Calculated properties

BaCoIn$_3$ (Pm-3m) / HSE06 / bulk modulus B$_0$: 59 GPa
Ba$_2$AlGa$_3$Se$_8$ (Pm) / PET-OMat-S (machine-learned potential) / bulk modulus B$_0$: 25 GPa
CdIn2GeAs4 (I-42m) / PET-OMat-S+D3(BJ) (machine-learned potential) / bulk modulus B$_0$: 55 GPa
Cu2InAlTe4 (I-4) / HSE12 / bulk modulus B$_0$: 50 GPa
BeMgZn2S4 (P-42m) / BEEF-vdW / bulk modulus B$_0$: 70 GPa
V$_3$Si$_2$Ge$_4$ (C2) / GGA-PBEsol / bulk modulus B$_0$: 162 GPa
Sc4NbV3Si4 (I-42m) / MACE-MPA-0 (machine-learned potential) (remark: doubtful: the cell is unstable against strain in DFT) / bulk modulus B$_0$: 104 GPa
LaAuZnAl$_2$ (I-4m2) / PET-MAD-S 1.6 (machine-learned potential) / bulk modulus B$_0$: 87 GPa
TiMo2Zr6N3 (C2/m) / PET-OMat-S (machine-learned potential) / bulk modulus B$_0$: 137 GPa
Ga$_7$P$_2$AsSb$_4$ (R3m) / PET-OMAD-S (machine-learned potential) / bulk modulus B$_0$: 57 GPa
CsTl2I3 (P-3m1) / WC / bulk modulus B$_0$: 15 GPa
HfZrZnIn (P4mm) / HSE06 / bulk modulus B$_0$: 105 GPa
In$_4$P$_3$As (R-3m) / GGA-PBEsol / bulk modulus B$_0$: 81 GPa
HgCd3STe3 (R3m) / GGA-PBEsol / bulk modulus B$_0$: 44 GPa
Mo2Pt3Ag3 (Amm2) / GGA-PBEsol / bulk modulus B$_0$: 205 GPa
Sr2CdC3N6 (C2/m) / r²SCAN / bulk modulus B$_0$: 72 GPa